Simulation summary

H-terminated Si(100)-(2×1) (initially one H per dimer atom) with 6.8 H atoms per nm² replaced by Cl, recoil ejection of Cl from the surface, PKA: outermost Cl with 1 Cl–Si bond to the surface, E_PKA = 5.111 eV, direction: outward normal, cell: 1.18 nm², temperature: 0 K, one trajectory / r²SCAN molecular dynamics / kinetic energy of the Cl along the normal (at 10.13 fs) 4.11 eV / kinetic energy of the Cl along the normal (at 22.51 fs) 2.72 eV / kinetic energy of the Cl along the normal (at 38.02 fs) 1.60 eV / kinetic energy of the Cl along the normal (at 58.61 fs) 0.84 eV / kinetic energy of the Cl along the normal (at 82.46 fs) 0.54 eV
antipolar Pbca phase of ZrO₂ with Yb substituted on 6.25% of the cation sites and 1.56% of the O sites vacant for charge compensation, fully relaxed, single Zr₃₀Yb₂O₆₃ SQS / r²SCAN+rVV10 (remark: not checked against measurements) / shortest edge of the pseudocubic cell 5.045 Å / middle edge of the pseudocubic cell 5.108 Å / longest edge of the pseudocubic cell 5.267 Å
amorphous Ta₂O₅ with a surface OH density of 4.7 nm⁻², surface O atom (bonded to H and Ta, and to Hf of the adsorbate; 0.9 Å below the adsorbate-free surface's top heavy atom; one of 2 alike) beside the adsorbed product of the step O-HfCl3* + H2O → O-HfCl2(OH)* + HCl (earlier: HfCl4 binds at O-H and loses Cl as HCl), surface coverage 0.79 nm⁻² / HSE06 ΔSCF on r²SCAN+rVV10 geometries (remark: its lab check passed, but had no case like this; one small patch, and a learned potential made the glass; the surface is metastable, as it has a lower form; the product may have lower forms) / core-level O 1s binding energy (from the vacuum level of the adsorbate-free surface, calibrated to one measured line) 536.74 eV / core-level O 1s binding-energy shift (relative to the substrate's own line) 1.43 eV
tetragonal diplatinum silicide / r2SCAN / lattice constant a 3.9438 Å / lattice constant c 5.9592 Å [experiment: a = 3.93, c = 5.91 Å (tetragonal)]
Hf₀.₅Zr₀.₅O₂ with the monoclinic P21/c structure, Sr acceptors on 6.25% of the cation sublattice, O-site vacancies (3.12%) providing charge compensation, fully relaxed, single Hf₁₅Zr₁₅Sr₂O₆₂ SQS / LDA (remark: not checked against measurements) / shortest edge of the pseudocubic cell 5.072 Å / middle edge of the pseudocubic cell 5.196 Å / longest edge of the pseudocubic cell 5.240 Å
gaseous WOI2, name: diiodooxotungsten / r²SCAN-D4//ωB97X-D3(BJ) (remark: the singlet is spin-contaminated, so the true gap may differ much) / electronic energy of the singlet relative to the triplet 0.11 eV
wet-etch step in which HF in water breaks the Ge-Si bond of the SiGe cluster model GeF₃-SiH₃, 3 extra explicit H2O, [etchant] = 1 M, associative pathway / DLPNO-CCSD(T)/CBS//B3LYP-D4 plus ωB97M-V/SMD solvation (remark: this method missed its lab check; the change with temperature is unreliable; ωB97M-V's barriers for Ge and SiGe are far above those from measured etch rates) / log10 of the Eyring rate per bond in s⁻¹ (80 °C, 1 mol/L of etchant) -19.9
H/MoSi₂(112) (tetragonal, Si termination, O precoverage 12.1 nm⁻²), A = 1.24 nm² / rev-vdW-DF2 (remark: the surface itself rearranges; the layer has a lower arrangement that the search missed; may include a further rebuilding of the surface) / net Bader charge on the adsorbate -0.39 e / work function change on adsorption 0.05 eV / highest harmonic wavenumber of the adsorbate 1680 cm-1
Si-doped polar orthorhombic ZrO₂ (Pca2₁) with Si on 6.25% of cation sites, polar-phase (001) in-plane lattice, ε∥ = -1%, this phase in its lowest-energy epitaxial orientation, single quasirandom Zr₃₀Si₂O₆₄ supercell / r²SCAN+rVV10 (remark: not checked against measurements) / computed band gap (counting any defect levels) 4.23 eV
α-cristobalite SiO2(101) with 4.9 OCH3 per nm², (dimethylamino)trimethylsilane adsorbed, 1.63 nm² cell / optB88-vdW//r²SCAN+rVV10 (remark: not checked against measurements; a lower, reacted state exists) / molecular adsorption energy (negative if bound) -0.64 eV
a-Si₃N₄ slab terminated by NH₂ (4.3 nm⁻²) and NH (4.3 nm⁻²), reaction [C6H4S]H* + RuO4 → [C6H4S]ORuO2(OH)* at a full inhibitor layer of benzenethiol (bound by PhSH + NH2* → C6H5S* + NH3; 3.4 per nm²), less one molecule per cell,, surface cell area 1.16 nm², p = 10 Pa / transition-state theory on optB88-vdW//r²SCAN+rVV10 (remark: not checked against measurements; from a constrained structure, not a true saddle; its edge-sharing tetrahedra may be unusually reactive; one patch of a glass that a learned potential made; the slab has a lower form; the true top may be higher; with estimated vibrations) / Arrhenius activation energy of the reaction from the adsorbed state (250 °C) 0.81 eV / log10 of the rate constant of the reaction from the adsorbed state in s⁻¹ (250 °C) 3.6 / log10 of the reverse rate constant in s⁻¹ (250 °C) -1.8 / log10 of the reaction probability per collision (250 °C) -7.2
cubic beryllium telluride (BeTe) in F4̄3m, coherent twin boundary with (111) as the twin plane, rotation-type twin / r²SCAN with an RPA correction (remark: not checked against measurements) / fault energy 12.1 mJ/m²
the gas-phase dissociative ionization e⁻ + Ni(O2CH)2 → Ni(O2CH) + O2CH⁺ (rearranged) + 2 e⁻ / ωB97M-V//ωB97X-D3(BJ) (remark: not checked against measurements; a ground state's spin is unsure) / thermochemical threshold energy at 0 K 11.64 eV
reduced-density amorphous InGaZnO₄ (ρ = 5.24 g cm⁻³), In atom (with a share of the trapped electrons; neighbours O at 2.09, 2.19, 2.21 and 2.57 Å; nearest metal In at 2.74 Å; 1.56 Å from the defect) at an O vacancy holding one H (charge -1; as H on metal; the missing O was bonded to 2 In and 1 Ga; nearest metals In at 1.6 Å, In at 2.0 Å, In at 2.9 Å, In at 3.5 Å and Ga at 3.5 Å) / LAK ΔSCF on r²SCAN geometries (remark: not checked against measurements; a learned potential made the glass; metals trap two of the electrons, and in HSE06 such forms are almost never as stable as charge +1; without the cell's charged background, about 0.2 eV higher per unit of positive charge) / core-level In 3d binding-energy shift (relative to its element's mean in the defect-free film) -0.24 eV
Ti-N cleavage by F⁻(aq) in Ti(OH)₃-NHTi(OH)₃ (oxidized Ti nitride surface, cluster model), 3 additional explicit H₂O, etchant at 1 mol L⁻¹, path starting with binding of the new group at the metal center / ωB97M-V/C-PCM//B3LYP-D4 (remark: this method missed its lab check; includes the metal's uptake of water; the metal may hold too few waters; forms with a further bridge, which can be much lower, were left out) / Gibbs energy of the reactant complex relative to the separated reactants (25 °C) -20.3 kJ/mol / Gibbs energy of the first transition state relative to the separated reactants (Ti-F forms, 25 °C) -19.1 kJ/mol / Gibbs energy of the intermediate relative to the separated reactants (with the bond whole and a new group other than water on the metal, 25 °C) -52.9 kJ/mol / Gibbs energy of the second transition state relative to the separated reactants (Ti-N breaks, 25 °C) -46.4 kJ/mol / Gibbs energy of the product complex relative to the separated reactants (25 °C) -90.9 kJ/mol
hexagonal Y₂Ni₁₂P₇ in P6̄, at the r2SCAN equilibrium geometry / LAK / ballistic conductance per area (across the (0001) plane) 0.416 ×10¹⁵ S/m² / ballistic conductance per area (across the (10-10) plane) 0.165 ×10¹⁵ S/m² / ballistic conductance per area (across the (11-20) plane) 0.167 ×10¹⁵ S/m² / ballistic conductance per area (across the (10-11) plane) 0.388 ×10¹⁵ S/m²